First-principles data

With GGA-PBEsol, we obtain for Nb2PdAl3 (P63/mmc) a formation energy of -0.6 eV per atom.
Calculations on ordered ScTiSi₀.₂₅Ge₀.₇₅ (I4mm, tetragonal) with MS-PBEl (remark: doubtful: it includes the strain energy of another functional's geometry) yield a formation energy of -0.7 eV per atom.
With GGA-PBEsol, we obtain for CoNi₄Al₃ (Cmmm, orthorhombic) a formation energy of -0.5 eV per atom.
Calculations on Sn2Si5C6Ge (R3m) with r²SCAN yield a formation energy of 0.3 eV per atom.
With BLYP, we obtain for Nb2SnO6 (C2/m) a formation energy of -2.6 eV per atom.
Calculations on Sc₅GeS₅ (C2/m, monoclinic) with r²SCAN yield a formation energy of -2.0 eV per atom.
Calculations on BaRh₂Si₂ (P2₁/c, monoclinic) with HSE (remark: doubtful: it includes the strain energy of another functional's geometry) yield a formation energy of -1.0 eV per atom.
Calculations on Ba3Zn2SnPb3 (Cm) with GGA-PBEsol yield a formation energy of -0.5 eV per atom.